With MS1, we obtain for neutral antisite Cu on the Al sublattice (Cu_Al) in Nb2CuAl3 (R-3m) (24-atom cell, μi = μi(pure element)) (remark: doubtful: it includes the strain energy of another functional's geometry) a defect formation energy of 0.69 eV.
With DFT (PBEsol), we obtain for the (10-10) surface of Ra2SrPo3 (P-3m1) (8.7 Å film) a theoretical Eg^dir of 1.090 eV.
Calculations on Zr2ScPt3Zn3 (Amm2) with PET-OMAD-S (machine-learned potential) yield a bulk modulus B0 of 141 GPa.
Calculations on an Ag-for-vanadium substitution (Ag_V) in CaV2O5 (P21/m) (substitution level 1/8) with r2SCAN meta-GGA yield an energy of substitution of 6.62 eV.
With HSE06 hybrid DFT, we obtain for the (0001) face of Pt3AuSb8 (R-3) (thickness t = 7.5 Å) a theoretical band-gap energy of 0.00 eV.
With r2SCAN meta-GGA, we obtain for Zn substituting for Cu (next to 2 Co, 6 Cu and 4 Ni) in CoNiCu2 (P2/m) (25% Zn) a mean density of states in a window of roughly ±0.4 eV centred on EF of 0.588 states/eV per atom, a spin polarisation in the vicinity of the Fermi level of -50.44 %, a total magnetic moment per cell of 4.619 Bohr magnetons and a maximum atom-resolved spin moment of 2.018 Bohr magnetons.
Calculations on neutral antisite Zr on the Fe sublattice (Zr_Fe) in FeZrAs2 (P4/nmm) (32-atom host supercell) with BEEF-vdW yield a mean density of states in a window of roughly ±0.4 eV centred on EF of 0.656 states/eV per atom.
Calculations on the (10-10) face of Nb4V2C3 (P31m) (thickness t = 18.2 Å) with HISS yield an E_vac − EF of 3.27 eV.